Computed values

lacunar spinel Nb4GaS8, P = 8 GPa by GFN1-xTB (tight binding) => average DOS within approximately ±0.4 eV of the Fermi level 0.824 states/eV per atom
La3 N6 Ni2 (space group I4/mmm, #139), same cell size and shape as La3Ni2O6 by HSE06 hybrid DFT => average DOS within approximately ±0.4 eV of the Fermi level 0.694 states/eV per atom
Ge2 Pd1 (space group Cmce, #64), +3% uniaxial deformation along [001] by r2SCAN meta-GGA => average DOS within approximately ±0.4 eV of the Fermi level 0.347 states/eV per atom, elastic strain energy 6.029 meV per atom, uniaxial tensile stress (negative in compression) 3.519 GPa
Ag3 F7 Fe1 (space group Cmmm, #65) by DFT (PBEsol) => average DOS within approximately ±0.4 eV of the Fermi level 0.542 states/eV per atom, spin polarization ratio near the Fermi energy 35.93 %, maximum local spin moment 3.981 μB
S5 Te3 V2 W2 (space group Pm, #6) by DFT-LDA => average DOS within approximately ±0.4 eV of the Fermi level 0.556 states/eV per atom
gamma-Ti3O5 (space group C2/c) by GFN1-xTB (tight binding) => average DOS within approximately ±0.4 eV of the Fermi level 1.375 states/eV per atom
Mo1 Te4 V1 (space group P-3m1, #164), +2% biaxial strain parallel to (0001) by DFT-LDA => average DOS within approximately ±0.4 eV of the Fermi level 0.417 states/eV per atom, spin polarization ratio near the Fermi energy -10.11 %, maximum local spin moment 0.631 μB
Cr1 Pt2 (space group I4/mmm, #139) by MS1 => average DOS within approximately ±0.4 eV of the Fermi level 0.562 states/eV per atom, maximum local spin moment 2.521 μB
N4 Ti1 V1 Zr1 (space group Cmc21, #36) by HSE06 hybrid DFT => average DOS within approximately ±0.4 eV of the Fermi level 0.100 states/eV per atom
Fe2 Nb3 W1 (space group P4/mmm, #123), non-spin-polarized by DFT (PBEsol) => average DOS within approximately ±0.4 eV of the Fermi level 1.076 states/eV per atom, E − E_FM (reference started ferromagnetic) 50.99 meV per Fe atom
As1 Cu3 Se4 (space group Pc, #7) by r2SCAN meta-GGA => average DOS within approximately ±0.4 eV of the Fermi level 0.599 states/eV per atom, total energy with respect to the I-42m-ordered phase 46.75 meV per atom
Mg1 Sn3 (space group P4/mmm, #123) by r2SCAN meta-GGA => average DOS within approximately ±0.4 eV of the Fermi level 0.445 states/eV per atom, highest Γ-point phonon frequency of the simulation cell 145.5 cm^-1
O1 Ta6 (space group C2/m, #12), P = 9 GPa by HSE06 hybrid DFT => average DOS within approximately ±0.4 eV of the Fermi level 0.418 states/eV per atom
Nb7Ni6 (space group R-3m), at 5 GPa by r2SCAN meta-GGA => average DOS within approximately ±0.4 eV of the Fermi level 0.956 states/eV per atom
C4 Si2 Ti1 W1 (space group P3m1, #156), P3m1 ordering, 40% unlike pairs by HSE06 hybrid DFT (remark: doubtful: the average over energy may be far from the value at the Fermi level itself, and can even change the other way) => average DOS within approximately ±0.4 eV of the Fermi level 0.182 states/eV per atom
As2 Au1 Ba2 Cu1 (space group C2/m, #12), applied [010]–[100] shear of +2.25% by DFT (PBEsol) => average DOS within approximately ±0.4 eV of the Fermi level 0.187 states/eV per atom, elastic strain energy 1.398 meV per atom, σ_shear 0.780 GPa